Computed values

Compound, Symmetry, Case, Functional, Remark, Result
wurtzite ZnO, P63mc, "Pb on Zn's site, net spin 0 μB at charge +2 and 1 μB at charge +1", HSE06, -, transition level above valence band (+2/+1) 1.09 eV; transition level below conduction band (+2/+1) 1.45 eV
Mo(OH)F5 + H2O → Mo(OH)2F4 + HF (gas-phase protonolysis), -, -, transition-state theory with Eckart tunneling on r2SCAN-D4//ωB97X-D3(BJ), the same calculation in ωB97M-V missed its lab check on rates, "log10 of the rate constant in cm³ molecule⁻¹ s⁻¹ (100 °C, high-pressure limit) -20.5; log10 of the rate constant in cm³ molecule⁻¹ s⁻¹ (200 °C, high-pressure limit) -19.3; log10 of the rate constant in cm³ molecule⁻¹ s⁻¹ (300 °C, high-pressure limit) -18.4; log10 of the rate constant in cm³ molecule⁻¹ s⁻¹ (400 °C, high-pressure limit) -17.8"